DFT results

Formula & Symmetry & Method & Remark & Mixing energy relative to NbS2 and WS2 in the R-3m structure [meV per atom] \\
\hline
NbWS4 & P2/m & PET-OMat-S (machine-learned potential) & doubtful: it includes the strain energy of another functional's geometry & -1.515 \\